Computed values

- Y3Sc7 (C2/m), (100) surface plane, film thickness 8.3 Å: SG4 (remark: doubtful: it includes the strain energy of another functional's geometry) surface energy 1.3 J/m²
- In4Al4PAs7 (R3m), neutral In vacancy (site 1 of 4), 48-atom cell: r2SCAN+D3(BJ) largest spin moment on one atom 0.415 μB
- NaFeP (P4/nmm), (100) surface plane, film thickness 11.3 Å: r2SCAN (remark: doubtful) density of states within about 0.2 eV of the Fermi level 0.348 states/eV per atom, spin polarisation near the Fermi level 18.27 %, largest spin moment on one atom 2.781 μB
- CoAg (P3m1), (11-20) surface plane, film thickness 6.7 Å: HSE06 (remark: doubtful: it includes the strain energy of another functional's geometry) surface energy 1.1 J/m²
- SrPd2InSi (P4/nmm), (100) surface, 8.7 Å film: PBEsol calculated band gap 0.0 eV
- monoclinic lanthanum orthotantalate, Sn atom occupying a Ta lattice site (SnTa), 12.5% Sn substitution: r2SCAN+rVV10 net spin moment of the cell 1 μB, largest spin moment on one atom 0.475 μB
- InTaO4 (C2): r2SCAN (remark: doubtful) hole mass (harmonic mean over directions) 3.353 m_e
- Pt2CuAl (P4/mmm), neutral He at an interstitial site (He_i), 32-atom cell, μi = μi(pure element): PBEsol defect formation energy 4.3 eV
- AuBi (Fm-3m), (110) surface plane, film thickness 10.3 Å: HISS+SOC calculated band gap 0.0 eV
- PtSi3As2 (P1), Ga substituting for Si (site 1 of 6), 1 in 18: PBEsol substitution energy 0.5 eV
- Ca3Ag3As2Sb (P-62m), (10-10) surface, 18.7 Å film: vdW-DF2 (remark: doubtful: it includes the strain energy of another functional's geometry) surface energy 0.8 J/m²
- zircon-type ScVO4 (I41/amd), S substituting for O, 1 in 24: HSE06 substitution energy 4.1 eV
- Sn5Se5S (C2/m), (100) surface plane, film thickness 18.3 Å: r2SCAN+SOC density of states within about 0.2 eV of the Fermi level 0.370 states/eV per atom
- potassium silver trifluoride (Pnma), (100) surface plane, film thickness 6.2 Å: r2SCAN+rVV10 density of states within about 0.2 eV of the Fermi level 0.202 states/eV per atom
- Mg2HgZn2Te5 (Imm2): HSE06 calculated band gap 1.8 eV
- SnSeTe (Pnma): HSE06 density of states within about 0.4 eV of the Fermi level 0.176 states/eV per atom